unsupported 6-cation-layer ZrO<sub>2</sub> (001) slab cleaved from the tetragonal P42/nmc phase, clean (1×2) slab, indexed to a 3.6 Å × 3.6 Å × 5.2 Å cell | r²SCAN+rVV10 (remark: not checked against measurements) | layer-averaged bond length for cation layer 1 (layer 1 outermost, both faces averaged): 2.054 angstrom | layer-averaged bond length for cation layer 2 (layer 1 outermost, both faces averaged): 2.117 angstrom | layer-averaged bond length for cation layer 3 (layer 1 outermost, both faces averaged): 2.137 angstrom
a free-standing (111) film of 5 cation layers cut from polar orthorhombic (Pca21) Hf0.5Zr0.5O2, polar axis c, Hf and Zr in alternate planes, with 4 H2O taken up on each face per 45 Å² cell | r²SCAN+rVV10 (remark: not checked against measurements) | average bond length d<sub>avg</sub> in cation layer 1 counted from the face on the positive side of the polarization: 2.125 angstrom | average bond length d<sub>avg</sub> in cation layer 2 counted from the face on the positive side of the polarization: 2.129 angstrom | average bond length d<sub>avg</sub> in cation layer 3 counted from the face on the positive side of the polarization: 2.130 angstrom | average bond length d<sub>avg</sub> in cation layer 4 counted from the face on the positive side of the polarization: 2.130 angstrom | average bond length d<sub>avg</sub> in cation layer 5 counted from the face on the positive side of the polarization: 2.135 angstrom